DFT results

## Ca₂HfZrN₄ (space group R3̄m)
DD-r2SCANH with spin-orbit coupling results
theoretical Eg: 1.5 eV

## InTaO₃ (space group R3̄)
r2SCAN+rVV10 results
heat of formation: -2.4 eV atom⁻¹

## rock-salt ThC
vdW-DF3-opt2 results
net magnetic moment μ: 0.0 μB/atom

## HgZn(CN)₂I (space group Cm)
r2SCAN+rVV10 results
heat of formation: 0.1 eV atom⁻¹

## Pb₃MgNb₂O₉ (space group P3̄m1), gap: HSE06, wavelength: 589, thickness: 500
HSE06 (with PBE's spin-orbit coupling added) results
theoretical difference between the minimum direct and fundamental band gaps including spin–orbit coupling: 0.00 eV

## HfH (space group P4₂/mmc)
DFT-r2SCAN results
density: 12.09 g/cm^3
signed distance to the hull of all other phases (positive above): -14 meV per atom
Fermi-level density of states: 0.35 per eV per atom

## SrPdAs (space group P6₃/mmc)
DFT-r2SCAN results
net magnetic moment μ: 0.0 μB/atom

## SrIrGe₃ (space group I4mm)
DFT-PBEsol results
atomic volume: 20 Å³/atom